- gaseous OsF3⁺, triplet, cation of: osmium trifluoride: ωB97X-D3(BJ) distance from central Os to ligand F 1.762 angstrom, F-Os-F bond angle 120 °